rhombohedral Cs3TlF4 (R3m), (0001) biaxial strain, ε = +2% by HSE06 (remark: without LO-TO splitting) -> highest optical phonon frequency at Γ 202 1/cm
Tl4As3Bi (Amm2) by r2SCAN (remark: without LO-TO splitting) -> highest optical phonon frequency at Γ 174 1/cm
rhombohedral MgGeN2 (R-3m) by SOGGA (remark: without LO-TO splitting) -> highest optical phonon frequency at Γ 955 1/cm
Sc6AlN7 (Immm), -1.6% biaxial strain in the (001) plane by PET-OMAD-S (machine-learned potential) (remark: without LO-TO splitting) -> highest optical phonon frequency at Γ 706 1/cm
monoclinic PNO (Cc), (001) biaxial strain, ε = +1.5% by PBEsol (remark: without LO-TO splitting) -> highest optical phonon frequency at Γ 1286 1/cm
monoclinic Au4H4SeS3 (Cm) by rVV10 (remark: without LO-TO splitting) -> highest optical phonon frequency at Γ 2417 1/cm
monoclinic KSeO2F (P2_1/m) by MACE-MPA-0 (machine-learned potential) (remark: without LO-TO splitting) -> highest optical phonon frequency at Γ 843 1/cm
NaClF6 (R-3) by HSE06 (remark: without LO-TO splitting) -> highest optical phonon frequency at Γ 586 1/cm
orthorhombic In2AlBAs4 (Amm2), (001) biaxial strain, ε = +1.5% by MACE-MPA-0+D3(BJ) (machine-learned potential) (remark: without LO-TO splitting) -> highest optical phonon frequency at Γ 395 1/cm
monoclinic Na2Ga2S3Se (C2) by PBEsol (remark: without LO-TO splitting) -> highest optical phonon frequency at Γ 365 1/cm
monoclinic TaWIr10 (C2/m) by SevenNet-0 (machine-learned potential) (remark: without LO-TO splitting) -> highest optical phonon frequency at Γ 166 1/cm
tetragonal Cd4ZnTe5 (I-4m2) by HSE06 (remark: without LO-TO splitting) -> highest optical phonon frequency at Γ 176 1/cm